First-principles data

compound	symmetry	case	functional	remark	result
amorphous InGaZnO4	-	O atom (neighbours Ga at 1.82 Å (which has 4 O), Ga at 1.86 Å (4 O), In at 2.23 Å (6 O); 2.54 Å from the defect) at an O vacancy with one H 2.3 Å away (charge +1; as H on metal; the missing O was bonded to 1 In, 1 Ga and 2 Zn; the metals nearest to the vacant site are Ga at 2.0 Å, Zn at 2.2 Å, Zn at 2.4 Å, In at 3.0 Å and Ga at 3.1 Å)	r2SCAN meta-GGA	such values missed their lab check; a learned potential made the glass	quadrupole coupling C_Q of ¹⁷O 5.22 MHz; field-gradient asymmetry η 0.55
interstitial O in amorphous In-Ga-Zn oxide (In:Ga:Zn = 1:2:1)	-	at a site where it rests at charge 0 as a peroxide ion, with O bonded to In at 2.11 Å, In at 2.21 Å, and O bonded to Zn at 2.03 Å, Zn at 2.21 Å, In at 2.25 Å, Fermi level at the conduction band minimum, against ½O2	r2SCAN meta-GGA	a learned potential made the glass; not checked against measurements, and a related check on crystals missed; one site in one model	formation energy (charge 0) 0.50 eV; formation energy (charge -2) -0.83 eV
rutile SnO2	P42/mnm	Al on Sn's site next to Al on Sn's site, charge 0, spin 1, about C1 symmetry, nucleus: Sn with 6 O at 2.02 to 2.26 Å, 4.86 Å from the atom with the most spin	HSE06 hybrid DFT	the isotropic part lacks core polarization	isotropic ¹¹⁹Sn hyperfine coupling a 50.7 MHz; axial ¹¹⁹Sn hyperfine coupling b (A∥ = a + 2b) 2.57 MHz
N on O's site with added H near the interface of amorphous Al2O3 on β-Ga2O3(-201)	-	1.1 Å into the β-Ga2O3 from interface 1	r2SCAN meta-GGA	one site in one model; a metastable level in HSE06; the passivant doesn't stay bonded at the defect; includes a wider rearrangement of the stack; its depth differs with its charge; the same calculation in HSE06 missed its lab check	transition level above valence band of β-Ga2O3 (+2/+1) 0.98 eV
sapphire (Al$_2$O$_3$)	-	Tc dopant on an Al site (Tc$_{\mathrm{Al}}$), charge 0, spin 1, about C1 symmetry, nucleus: O with 3 Al at 1.83 to 1.98 Å and 1 Tc at 2.00 Å, 2.0 Å from the atom with the most spin	HSE06 hybrid DFT	-	isotropic ¹⁷O hyperfine coupling a -0.57 MHz; axial ¹⁷O hyperfine coupling b (A∥ = a + 2b) 3.10 MHz; quadrupole coupling eQVzz/h of ¹⁷O 2.73 MHz; field-gradient asymmetry η 0.53; net spin on the atom (in its Voronoi cell) 0.083 electrons; net p spin on the atom (in its PAW sphere) 0.035 electrons
amorphous SiO$_2$ surface with F at an areal density of 4.1 atoms/nm²	-	N atom (bonded to C and Mo; one of 2 alike) of intact adsorbed Mo(NtBu)2(NMe2)2, θ = 0.69 nm⁻²	HSE06 ΔSCF on r2SCAN+rVV10 geometries	not checked against measurements; one small patch, and a learned potential made the glass; the surface is metastable, as it has a lower form	core-level N 1s binding-energy shift (relative to N bonded to C and Mo in gaseous Mo(NtBu)2(NMe2)2) 1.10 eV
clean AlN(10$\bar{1}$0)	-	surface N atom (bonded to 3 Al, and to C of the adsorbate; 0.1 Å above the adsorbate-free surface's top heavy atom) beside intact adsorbed W(CO)6, θ = 1.08 nm⁻²	r2SCAN on r2SCAN+rVV10 geometries	at best metastable, as a reacted form is lower; a bond of the surface opens	Bader charge of N (ground state) -1.94 e; Bader charge of N (with the core hole, counting its charge) -1.56 e
baddeleyite-type HfO$_2$	-	Be dopant on a Hf site (Be$_{\mathrm{Hf}}$), charge -1, spin 1/2, about C1 symmetry, nucleus: Hf with 7 O at 2.02 to 2.34 Å, 2.11 Å from the atom with the most spin	r2SCAN on HSE06 geometries	this charge is never the stable one	net spin on the atom (in its Voronoi cell) -0.013 electrons
ordered Hf$_{0.5}$Zr$_{0.5}$O$_2$	#7	C–Si defect pair (C$_{\mathrm{O}}$–Si$_{\mathrm{Hf}}$), polar orthorhombic phase, Hf and Zr in alternate (001) planes, charge +1, spin 1/2, on the O site with 2 Hf and 1 Zr at a mean 2.11 Å, about C1 symmetry, nucleus: O with 1 Si at 1.66 Å and 2 Zr at 2.10 to 2.20 Å, 2.76 Å from the atom with the most spin	r2SCAN on HSE06 geometries	in a test radical the isotropic part was over 25% off the all-electron value	isotropic ¹⁷O hyperfine coupling a -13.4 MHz; axial ¹⁷O hyperfine coupling b (A∥ = a + 2b) -4.59 MHz
cubic Y$_2$O$_3$	#206	Co dopant on an Y site (Co$_{\mathrm{Y}}$), lowest formation energy configuration for each q	r2SCAN meta-GGA	the supercell may bias an open shell's anisotropy; not checked against measurements	slope of the formation energy with tensile biaxial strain in the (001) plane (charge 0, minimum over orientations) 97 meV/%; slope of the formation energy with tensile biaxial strain in the (001) plane (charge 0, maximum over orientations) 133 meV/%; slope of the formation energy with tensile strain under uniaxial stress along [110] (charge 0, minimum over orientations) 23 meV/%; slope of the formation energy with tensile strain under uniaxial stress along [110] (charge 0, maximum over orientations) 72 meV/%
a CuInP2S6-type monolayer of AgBiP2Se6	-	relaxed from a polar start, dipole pointing up	DFT-LDA	not checked against measurements	lattice constant 6.522 Å; thickness between its outer atomic planes 3.48 Å; out-of-plane 2D polarization (positive upward) 1.77 pC/m; electrostatic potential step (vacuum above minus below) 0.200 V
Ru(Me-amd)2(CO)2 adsorbed on Ru(0001) precovered with 5.7 CO per nm²	-	1.59 nm² cell, Me-amd: N,N'-dimethylacetamidinate	optB88-vdW//rev-vdW-DF2	the same calculation in rev-vdW-DF2 missed its lab check on clean surfaces	adsorption energy (negative if bound) -4.28 eV; change in adsorption energy from the clean surface (positive if weaker) 0.33 eV